At the r²SCAN+rVV10 level, trigonal Sn2GeSSe5 (space group P3m1) shows an elastic constant C33 of 28.75 GPa, an elastic constant C44 of 9.20 GPa and a Poisson's ratio (Hill average) of 0.261.
At the PBEsol level, rhombohedral B13C2 (space group R-3m) shows an elastic constant C33 of 452.2 GPa, an elastic constant C44 of 104.0 GPa, a Poisson's ratio (Hill average) of 0.227, a longitudinal speed of sound in a polycrystal of 13.23 km/s, a transverse speed of sound in a polycrystal of 7.865 km/s and an elastic Debye temperature of 1332 K.
According to PBEsol, HgScAu (space group P-62m) has an elastic constant C33 of 96.46 GPa, an elastic constant C44 of 37.69 GPa, a Poisson's ratio (Hill average) of 0.364, a longitudinal speed of sound in a polycrystal of 3.404 km/s, a transverse speed of sound in a polycrystal of 1.575 km/s and an elastic Debye temperature of 196.1 K.
According to HSE06, tetragonal Al4AuCuSc6 (space group I4/mmm) has an elastic constant C33 of 114.5 GPa, an elastic constant C44 of 80.64 GPa, a Poisson's ratio (Hill average) of 0.261, a longitudinal speed of sound in a polycrystal of 5.748 km/s, a transverse speed of sound in a polycrystal of 3.270 km/s and an elastic Debye temperature of 405.3 K.
At the PBEsol level, hexagonal Ni2Pd3La (space group P6/mmm) shows an elastic constant C33 of 257.6 GPa, an elastic constant C44 of 65.95 GPa, a Poisson's ratio (Hill average) of 0.323, a longitudinal speed of sound in a polycrystal of 4.897 km/s, a transverse speed of sound in a polycrystal of 2.503 km/s and an elastic Debye temperature of 329.4 K.
According to HSE06, hexagonal KHF2 (space group P63/mmc) (on the lattice of TlHF2) has an elastic constant C33 of 29.54 GPa, an elastic constant C44 of 4.50 GPa, a Poisson's ratio (Hill average) of 0.211, a longitudinal speed of sound in a polycrystal of 3.254 km/s, a transverse speed of sound in a polycrystal of 1.969 km/s and an elastic Debye temperature of 237.3 K.
According to PBEsol, tetragonal NbVZrSb (space group I4/mmm) has an elastic constant C33 of 242.6 GPa, an elastic constant C44 of 30.65 GPa, a Poisson's ratio (Hill average) of 0.348, a longitudinal speed of sound in a polycrystal of 5.020 km/s, a transverse speed of sound in a polycrystal of 2.421 km/s and an elastic Debye temperature of 307.6 K.
At the r²SCAN level, rhombohedral W4C3 (space group R-3m) (on the lattice of V4C3) shows an elastic constant C33 of 928.8 GPa, an elastic constant C44 of 302.4 GPa, a Poisson's ratio (Hill average) of 0.335, a longitudinal speed of sound in a polycrystal of 7.205 km/s, a transverse speed of sound in a polycrystal of 3.591 km/s and an elastic Debye temperature of 562.2 K.